- hexagonal La<sub>2</sub>O<sub>3</sub> [P-3m1], yttrium–vacancy defect pair (Y<sub>La</sub>–v<sub>O</sub>), charge +1, spin 1/2, on the O site with 6 La at a mean 2.73 Å, about Cs symmetry, nucleus: La with 6 O at 2.30 to 2.70 Å, 4.11 Å from the atom with the most spin: DD-PBE0 on HSE06 geometries (remark: the isotropic part lacks core polarization) isotropic hyperfine constant a<sub>iso</sub> of ¹³⁹La 123 MHz, b(¹³⁹La) (A∥ = a<sub>iso</sub> + 2b) 21.0 MHz